compound	space group	case	method	remark	distance between the Au-Au neighbours that the load stretches most (at 7.5% tensile strain) [Å]	distance between the Au-Au neighbours that the load stretches most (at 10% tensile strain) [Å]	distance between the Au-Au neighbours that the load stretches most (at 12.5% tensile strain) [Å]	distance between the Au-Au neighbours that the load stretches most (at 15% tensile strain) [Å]	distance between the Au-Au neighbours that the load stretches most (at 16.7% tensile strain) [Å]	distance between the Au-Au neighbours that the load stretches most (at 17.5% tensile strain) [Å]
Au	Fm-3m	in tension along [111], other stresses relaxed	DFT (r2SCAN)	past the first instability in r2SCAN	3.042	3.087	3.133	3.181	3.214	3.229